Simulation summary

r2SCAN+U gives tetragonal Bi2NiFeO6 (No. 99) a density of 8.53 g/cm³.
DFT-PBE predicts that Ba2BiScO6 (R-3) (no spin) has a density of 6.86 g/cm³ and a cohesive energy of the solid of 5.32 eV per atom.
DFT-r2SCAN gives cubic LiCa7 (No. 229) a density of 1.45 g/cm³, a cohesive energy of the solid of 1.97 eV per atom and a DOS at the Fermi level of 1.348 per eV per atom.
DFT-r2SCAN predicts that 2H-YCuO2 has a density of 5.00 g/cm³, an energy above the lowest-energy combination of other phases of 18 meV/atom and a cohesive energy of the solid of 6.02 eV per atom.
r2SCAN+rVV10 predicts that hexagonal AgI (No. 186) has a density of 6.13 g/cm³, an energy above the lowest-energy combination of other phases of -96 meV/atom and a cohesive energy of the solid of 2.58 eV per atom. When AgI (phase not stated) is measured, the density is 5.71 g/cm³ (298 K) and the cohesive energy is 2.36 eV per atom (four-coordinate structure).
DFT-r2SCAN gives HfNi5 (F-43m) a density of 10.82 g/cm³, an energy above the lowest-energy combination of other phases of 17 meV/atom, a cohesive energy of the solid of 5.25 eV per atom and a DOS at the Fermi level of 0.71 per eV per atom.
DFT-PBE predicts that tetragonal La2Au2Pb (No. 127) has a density of 10.54 g/cm³, an energy above the lowest-energy combination of other phases of -29 meV/atom, a cohesive energy of the solid of 4.31 eV per atom and a DOS at the Fermi level of 0.62 per eV per atom.
r2SCAN+rVV10 gives RuC3O4Br2 (Cm) a density of 3.18 g/cm³ and a cohesive energy of the solid of 5.27 eV per atom.
DFT-r2SCAN predicts that orthorhombic Na6CuPt2O6 (No. 71) has a density of 5.69 g/cm³, an energy above the lowest-energy combination of other phases of 20 meV/atom and a cohesive energy of the solid of 3.81 eV per atom.
DFT-r2SCAN predicts that rhombohedral LaRhTe (No. 160) has a density of 8.22 g/cm³, an energy above the lowest-energy combination of other phases of 21 meV/atom, a cohesive energy of the solid of 5.15 eV per atom and a DOS at the Fermi level of 0.131 per eV per atom.
DFT-r2SCAN predicts that cubic Pt2ZrAl (No. 225) has a density of 12.56 g/cm³, an energy above the lowest-energy combination of other phases of 177 meV/atom and a DOS at the Fermi level of 0.53 per eV per atom.
DFT-PBE gives M-YTaO4 (C2/c) a density of 7.37 g/cm³, an energy above the lowest-energy combination of other phases of 4 meV/atom and a cohesive energy of the solid of 7.39 eV per atom. When YTaO4 (phase not stated) is measured, the density is 7.5 g/cm³ (Nb-activated phosphor).
DFT-PBE predicts that hexagonal TlAgSe (No. 189) has a density of 8.62 g/cm³, an energy above the lowest-energy combination of other phases of 68 meV/atom, a cohesive energy of the solid of 2.56 eV per atom and a DOS at the Fermi level of 0.15 per eV per atom. Experiment gives TlAgSe (TiNiSi type, Pnma) a density of 8.93 g/cm³ (X-ray diffraction).
DFT-r2SCAN predicts that orthorhombic TaVCoB5 (No. 63) has a density of 8.60 g/cm³, an energy above the lowest-energy combination of other phases of 31 meV/atom, a cohesive energy of the solid of 6.66 eV per atom and a DOS at the Fermi level of 0.33 per eV per atom.
DFT-r2SCAN predicts that Mg2MnH6 (I4/mmm) has a density of 2.68 g/cm³, a cohesive energy of the solid of 2.50 eV per atom and a DOS at the Fermi level of 0.231 per eV per atom.
r2SCAN+U gives trigonal Ni2FeO6 (No. 162) a density of 4.76 g/cm³.
r2SCAN+U gives pseudobrookite-type CoTi2O5 a density of 4.24 g/cm³ and an energy above the lowest-energy combination of other phases of -5 meV/atom.
DFT-r2SCAN predicts that Cs2AgCuF6 (P42/mnm) has a density of 5.51 g/cm³ and a cohesive energy of the solid of 3.57 eV per atom.
r2SCAN+U gives cubic K2CuFeF6 (No. 225) a density of 3.75 g/cm³ and an energy above the lowest-energy combination of other phases of 58 meV/atom.
DFT-r2SCAN predicts that cubic CoNiPt6 (No. 225) has a density of 18.57 g/cm³, a cohesive energy of the solid of 5.54 eV per atom and a DOS at the Fermi level of 1.02 per eV per atom.
DFT-r2SCAN predicts that tetragonal AgIn3As2S2 (No. 115) has a density of 5.21 g/cm³, an energy above the lowest-energy combination of other phases of 27 meV/atom and a cohesive energy of the solid of 3.18 eV per atom.
r2SCAN+U gives orthorhombic Na2MnO4 (No. 63) a density of 2.91 g/cm³ and an energy above the lowest-energy combination of other phases of 60 meV/atom.
r2SCAN+rVV10 gives tetragonal Rb9Mn2Sb2Cl7 (No. 139) a density of 3.31 g/cm³, an energy above the lowest-energy combination of other phases of 12 meV/atom and a cohesive energy of the solid of 3.20 eV per atom.
DFT-r2SCAN predicts that orthorhombic Sr5PtCd2 (No. 69) has a density of 4.93 g/cm³ and a cohesive energy of the solid of 2.53 eV per atom.
DFT-r2SCAN gives La2PtSi2 (C2/m) a density of 7.41 g/cm³, an energy above the lowest-energy combination of other phases of 16 meV/atom, a cohesive energy of the solid of 5.64 eV per atom and a DOS at the Fermi level of 0.44 per eV per atom.
r2SCAN+rVV10 predicts that monoclinic Zr5Sn2Te3S9 (No. 6) (no spin) has a density of 4.47 g/cm³ and a cohesive energy of the solid of 5.15 eV per atom.
DFT-r2SCAN predicts that tetragonal Sr2CuSbO6 (No. 87) has a density of 6.21 g/cm³ and a cohesive energy of the solid of 4.76 eV per atom.
r2SCAN+rVV10 gives rhombohedral B4C (No. 166) a density of 2.49 g/cm³ and a cohesive energy of the solid of 6.63 eV per atom. Experiment gives it a density of 2.5 g/cm³ (rhombohedral) and a cohesive energy of 6.36 eV per atom (rhombohedral, atomization energy from thermochemical data at 298 K).
r2SCAN+rVV10 gives Sr(OH)F (Cm) a density of 4.30 g/cm³ and a cohesive energy of the solid of 4.83 eV per atom.
DFT-r2SCAN gives orthorhombic Ca2Rh2CuSi3 (No. 38) a density of 5.12 g/cm³, an energy above the lowest-energy combination of other phases of -8 meV/atom, a cohesive energy of the solid of 4.94 eV per atom and a DOS at the Fermi level of 0.32 per eV per atom.
r2SCAN+U+rVV10 predicts that tetragonal CoO (No. 129) has a density of 5.62 g/cm³. When CoO (rock salt, Fm-3m) is measured, the density is 6.44 g/cm³ (303 K, X-ray density).
DFT-r2SCAN predicts that Na3BaMnO5 (P1) has a density of 4.03 g/cm³ and a cohesive energy of the solid of 4.22 eV per atom.